Calculated properties

1. Hf₄PtGa in P4/mcc, no. 124: r2SCAN plasma energy ħω_p 3.17 eV, square root of the mean-square Fermi velocity 2.75 ×10⁵ m/s, electrical resistivity times electron MFP 15.0 ×10⁻¹⁶ Ω m², min. plasma freq. 2.62 eV, maximum plasma frequency 4.06 eV, product of resistivity and electron mean free path along the most favourable axis 10.0 ×10⁻¹⁶ Ω m²
2. Ti₂RuS₄ in C2/m, no. 12: r2SCAN plasma energy ħω_p 2.78 eV, square root of the mean-square Fermi velocity 2.99 ×10⁵ m/s, electrical resistivity times electron MFP 20.7 ×10⁻¹⁶ Ω m², min. plasma freq. 2.26 eV, maximum plasma frequency 3.04 eV, product of resistivity and electron mean free path along the most favourable axis 18.0 ×10⁻¹⁶ Ω m²